Compound, Method, Remark, d(Mo–H) at the transition state for the bond being cleaved [Å], Magnitude of the imaginary frequency at the transition state in the rigid-slab approximation [1/cm], net QTAIM charge on the adsorbate in the transition state [e], ZPE correction to the forward barrier [eV]
reaction MoHCp2* → MoCp2* + H* on Si-terminated hexagonal MoSi2(10-11), rev-vdW-DF2, the surface itself rearranges, 2.37, 887, -1.20, -0.06